Simulation summary

- Ti2V3C4 in #12, (001) face, 19.0 Å thin film: PET-OMAD-S (machine-learned potential) surface energy 2.13 J/m2
- ZrNb2Mo2 in Cmcm, (001) surface, 7.0 Å film: DFT-LDA density of states within about 0.2 eV of the Fermi level 1.227 states/eV per atom